Calculated properties

| crystal | symmetry | method | N(E) within ~0.2 eV of EF [states/eV per atom] |
|---|---|---|---|
| Ag5SnSb | P4/mmm | LDA | 0.282 |